r2SCAN+rVV10 run on H-passivated Si(001)-2×1, reaction GeCl2(g) + H* → GeHCl2* (insertion in a surface bond) at a surface Si atom, A_cell = 2.36 nm² finished: final-state Ge–Si bond length (new bond) = 2.38 Å, final-state Ge–H bond length (new bond) = 1.53 Å
r2SCAN+rVV10 run on 4H-SiC(0001) that is otherwise covered with H, reaction GeH4(g) → GeH3* + H* (dissociative adsorption) at two neighbouring top atoms (bare Si and bare Si), in-plane supercell area 0.98 nm² (remark: other bonds change too) finished: bond distance of the new Ge-Si bond in the product state = 2.60 Å, bond distance of the new H-Si bond in the product state = 1.49 Å